Calculated properties

BaAs$_{2}$O$_{6}$ (C2/c) was studied in r2SCAN, where its elastic modulus c$_{11}$ equals 115 GPa, its elastic modulus c$_{12}$ equals 46.5 GPa, its elastic modulus c$_{13}$ equals 45.3 GPa, its elastic modulus c$_{22}$ equals 148 GPa, its elastic modulus c$_{23}$ equals 37.8 GPa and its elastic modulus c$_{33}$ equals 129 GPa.
Within r2SCAN+rVV10, Na$_{3}$Sr$_{3}$GaAs$_{4}$ (P6$_{3}$mc) is found to have an elastic modulus c$_{11}$ of 69.4 GPa, an elastic modulus c$_{12}$ of 23.4 GPa, an elastic modulus c$_{13}$ of 19.7 GPa, an elastic modulus c$_{33}$ of 75.7 GPa and an elastic modulus c$_{44}$ of 23.7 GPa.
C$_{11}$H$_{10}$N$_{4}$O$_{3}$ (P$\bar{1}$) was studied in r2SCAN+rVV10, where its elastic modulus c$_{11}$ equals 45.1 GPa, its elastic modulus c$_{12}$ equals 18.3 GPa, its elastic modulus c$_{13}$ equals 10.9 GPa, its elastic modulus c$_{22}$ equals 27.5 GPa, its elastic modulus c$_{23}$ equals 18.7 GPa and its elastic modulus c$_{33}$ equals 26.1 GPa.
CaBi3Ru4O14 (C2) was studied in r2SCAN, where its elastic modulus c$_{11}$ equals 266 GPa, its elastic modulus c$_{12}$ equals 85.0 GPa, its elastic modulus c$_{13}$ equals 86.0 GPa, its elastic modulus c$_{22}$ equals 271 GPa, its elastic modulus c$_{23}$ equals 93.0 GPa and its elastic modulus c$_{33}$ equals 284 GPa.
Within r2SCAN+U, MgNiPdF$_{6}$ (P4$_{2}$nm) is found to have an elastic modulus c$_{11}$ of 127 GPa, an elastic modulus c$_{12}$ of 107 GPa, an elastic modulus c$_{13}$ of 82.5 GPa, an elastic modulus c$_{33}$ of 193 GPa, an elastic modulus c$_{44}$ of 32.9 GPa and an elastic modulus c$_{66}$ of 93.1 GPa.
Mg$_{2}$PtZn$_{6}$ (C2/m) was studied in r2SCAN (remark: elastically unstable), where its elastic modulus c$_{44}$ equals -7.0 GPa, its elastic modulus c$_{55}$ equals 29.2 GPa, its elastic modulus c$_{66}$ equals 52.8 GPa, its elastic modulus c$_{15}$ equals -14.5 GPa, its elastic modulus c$_{25}$ equals -14.2 GPa and its elastic modulus c$_{35}$ equals -8.9 GPa.
Within r2SCAN+U, CrWO$_{3}$ (P2$_{1}$/c) is found to have an elastic modulus c$_{11}$ of 256 GPa, an elastic modulus c$_{12}$ of 135 GPa, an elastic modulus c$_{13}$ of 89.8 GPa, an elastic modulus c$_{22}$ of 326 GPa, an elastic modulus c$_{23}$ of 158 GPa and an elastic modulus c$_{33}$ of 281 GPa.
Within r2SCAN+rVV10, TiTeS (R$\bar{3}$m) is found to have an elastic modulus c$_{11}$ of 100 GPa, an elastic modulus c$_{12}$ of 26.3 GPa, an elastic modulus c$_{13}$ of 10.1 GPa, an elastic modulus c$_{33}$ of 37.2 GPa, an elastic modulus c$_{44}$ of 9.1 GPa and an elastic modulus c$_{14}$ of 1.3 GPa.
Na$_{2}$Ti$_{3}$O$_{7}$ (P2$_{1}$/m) was studied in r2SCAN, where its elastic modulus c$_{46}$ equals -8.6 GPa.
Within r2SCAN, YSc2Si4 (Immm) is found to have an elastic modulus c$_{44}$ of 57.4 GPa, an elastic modulus c$_{55}$ of 51.2 GPa and an elastic modulus c$_{66}$ of 97.0 GPa.
Within r2SCAN, SrCaAl$_{2}$Si$_{2}$N$_{6}$ (P1) is found to have an elastic modulus c$_{45}$ of 2.3 GPa, an elastic modulus c$_{46}$ of -0.6 GPa and an elastic modulus c$_{56}$ of 16.8 GPa.
Within r2SCAN, Sc$_{6}$Cu$_{5}$Al (Cmmm) is found to have an elastic modulus c$_{44}$ of 42.0 GPa, an elastic modulus c$_{55}$ of 63.9 GPa and an elastic modulus c$_{66}$ of 32.8 GPa.